{"formula": "hexagonal RuSn5Pb3", "sg": "No. 189", "xc": "HISS", "remark": "doubtful: the cell and its end members may not have kept one structure", "mixing enthalpy with respect to P-62m RuSn8 and P-62m RuPb8 [meV/atom]": -16.85}
{"formula": "orthorhombic RuSn3Pb5", "sg": "No. 38", "xc": "MACE-MPA-0 (machine-learned potential)", "remark": "doubtful: the cell and its end members may not have kept one structure", "mixing enthalpy with respect to P-62m RuSn8 and P-62m RuPb8 [meV/atom]": 23.92}